Calculated properties

Pt2Sn3 [R-3c], (10-11) surface, 5.6 Å film
functional: r²SCAN+SOC
remark: doubtful: it includes the strain energy of another functional's geometry
E_surf: 0.8 J m-2

B1 PuSb(001), 12.3 Å slab
functional: r2SCAN
E_surf: 0.6 J m-2

GdScGe(100) [I4/mmm], 6.3 Å slab
functional: HSE06
remark: doubtful: it includes the strain energy of another functional's geometry
E_surf: 1.4 J m-2

Ti4AgZn(110) [P4/mmm], 4.2 Å slab
functional: SevenNet-l3i5 (machine-learned potential)
E_surf: 1.2 J m-2

SrCa5Zn4(101) [P4/mmm], 10.8 Å slab
functional: r²SCAN+rVV10
remark: doubtful: it includes the strain energy of another functional's geometry
E_surf: 0.9 J m-2

Sc2NiAs(010) [Amm2], 7.3 Å slab
functional: r²SCAN+rVV10
E_surf: 1.9 J m-2

V4Au2CN [P-3m1], (10-10) surface, 10.1 Å film
functional: PBEsol
E_surf: 2.7 J m-2

Fe3Ni5(11-20) [R3m], 3.7 Å slab
functional: PBEsol
E_surf: 2.6 J m-2

CaMg5As4(11-20) [P-3m1], 8.6 Å slab
functional: r2SCAN
E_surf: 0.9 J m-2

Fe5Co4Ni(101) [P4/m], 10.3 Å slab
functional: r²SCAN+rVV10
remark: doubtful: it includes the strain energy of another functional's geometry
E_surf: 3.1 J m-2

MgY2Sc(110) [P4mm], 14.9 Å slab
functional: HSE06
remark: doubtful: it includes the strain energy of another functional's geometry
E_surf: 1.0 J m-2

Mg2Y6C(001) [C2/m], 5.7 Å slab
functional: PBEsol
E_surf: 1.0 J m-2

Ta2WCu(110) [P4/mmm], 11.5 Å slab
functional: HSE06
remark: doubtful: it includes the strain energy of another functional's geometry
E_surf: 2.7 J m-2

SrMgLaIn(110) [F-43m], 14.0 Å slab
functional: HSE03
remark: doubtful: it includes the strain energy of another functional's geometry
E_surf: 0.6 J m-2

HfMoSb4(010) [Cm], 9.0 Å slab
functional: LDA
remark: doubtful: it includes the strain energy of another functional's geometry
E_surf: 1.5 J m-2

Ca4ZnAl(110) [P4/mmm], 10.4 Å slab
functional: OFR2
remark: doubtful: it includes the strain energy of another functional's geometry
E_surf: 0.6 J m-2

YTaN2O(100) [Pnma], 11.4 Å slab
functional: HISS+SOC
remark: doubtful: it includes the strain energy of another functional's geometry
E_surf: 1.7 J m-2

Sr2In2O5(100) [C2/m], 9.6 Å slab
functional: SevenNet-0 (machine-learned potential)
E_surf: 0.5 J m-2

SrTiSb2 [R-3m], (11-20) surface, 8.2 Å film
functional: PET-OMAD-S (machine-learned potential)
E_surf: 0.7 J m-2

NbRh(101) [P4/mmm], 6.8 Å slab
functional: TM
remark: doubtful: it includes the strain energy of another functional's geometry
E_surf: 2.8 J m-2

Ba2MgSeO6(110) [Fm-3m], 5.6 Å slab
functional: r²SCAN+D4
E_surf: 1.3 J m-2

IrCo5Al6(010) [Cmmm], 18.2 Å slab
functional: HISS
remark: doubtful: it includes the strain energy of another functional's geometry
E_surf: 2.6 J m-2

SrCuZnGe2(100) [P4/nmm], 4.3 Å slab
functional: HSE06
remark: doubtful: it includes the strain energy of another functional's geometry
E_surf: 0.8 J m-2

VTlF2(11-20) [R-3m], 4.9 Å slab
functional: HSE06
remark: doubtful: it includes the strain energy of another functional's geometry
E_surf: 0.7 J m-2

Ta3Ag2 [I4/mmm], (110) surface, 7.1 Å film
functional: r2SCAN
E_surf: 2.0 J m-2

La2Y4Sn3O2(101) [I4/mmm], 9.1 Å slab
functional: MACE-MPA-0 (machine-learned potential)
E_surf: 0.8 J m-2

TiMo3Ga2C2(11-20) [P3m1], 6.1 Å slab
functional: r²SCAN+D3(BJ)-ATM
remark: doubtful: it includes the strain energy of another functional's geometry
E_surf: 2.7 J m-2

CrSnO4 [I-4m2], (100) surface, 7.6 Å film
functional: PBEsol
E_surf: 0.8 J m-2

Cd4ZnSeTe4 [Cm], (010) surface, 8.9 Å film
functional: LDA
remark: doubtful: it includes the strain energy of another functional's geometry
E_surf: 0.4 J m-2

NbTi2C3 [P-3m1], (10-10) surface, 13.3 Å film
functional: HSE06
remark: doubtful: it includes the strain energy of another functional's geometry
E_surf: 3.9 J m-2

Eu2O2S(10-11) [P-3m1], 5.9 Å slab
functional: HSE06
remark: doubtful: it includes the strain energy of another functional's geometry
E_surf: 1.5 J m-2

W2Si [Fddd], (010) surface, 4.2 Å film
functional: HISS
remark: doubtful: it includes the strain energy of another functional's geometry
E_surf: 2.8 J m-2